{"compound": "Y4Au9Al13", "space_group": "P-6m2", "method": "r2SCAN", "modulus of rigidity (G) [GPa]": 43.2, "E [GPa]": 115, "ν": 0.33, "crystallographic density D_x [g/cm^3]": 8.49, "bulk modulus (K) [GPa]": 116, "A^U": 0.26}
{"compound": "RbAuF4", "space_group": "I4/mcm", "method": "r2SCAN", "modulus of rigidity (G) [GPa]": 7.8, "E [GPa]": 21.0, "ν": 0.35, "crystallographic density D_x [g/cm^3]": 5.23, "bulk modulus (K) [GPa]": 21.4, "A^U": 0.79, "observed": "density 5.25 g/cm³ (KBrF4 type, powder, X-ray density)"}
{"compound": "TiCoAl", "space_group": "P-62m", "method": "r2SCAN", "modulus of rigidity (G) [GPa]": 68.1, "E [GPa]": 177, "ν": 0.30, "crystallographic density D_x [g/cm^3]": 5.42, "bulk modulus (K) [GPa]": 147, "A^U": 0.28}
{"compound": "SrPdAl2", "space_group": "Cmcm", "method": "r2SCAN", "modulus of rigidity (G) [GPa]": 34.6, "E [GPa]": 86.3, "ν": 0.25, "crystallographic density D_x [g/cm^3]": 4.57, "bulk modulus (K) [GPa]": 54.2, "A^U": 0.66}
{"compound": "Na3LiMo2O8·6H2O", "space_group": "R3c", "method": "r2SCAN", "modulus of rigidity (G) [GPa]": 15.8, "E [GPa]": 40.6, "ν": 0.28, "crystallographic density D_x [g/cm^3]": 2.50, "bulk modulus (K) [GPa]": 31.3, "A^U": 0.15}
{"compound": "Mg3Zr2TaN6", "space_group": "C2/m", "method": "r2SCAN", "modulus of rigidity (G) [GPa]": 145, "E [GPa]": 351, "ν": 0.21, "crystallographic density D_x [g/cm^3]": 6.51, "bulk modulus (K) [GPa]": 202, "A^U": 0.40}
{"compound": "ZrSi2-type LuGe2", "method": "r2SCAN", "modulus of rigidity (G) [GPa]": 52.4, "E [GPa]": 129, "ν": 0.23, "crystallographic density D_x [g/cm^3]": 8.88, "bulk modulus (K) [GPa]": 78.0, "A^U": 0.98}
{"compound": "Y2N", "space_group": "R-3m", "method": "r2SCAN+rVV10", "modulus of rigidity (G) [GPa]": 31.3, "E [GPa]": 83.4, "ν": 0.33, "crystallographic density D_x [g/cm^3]": 5.07, "bulk modulus (K) [GPa]": 81.0, "A^U": 11}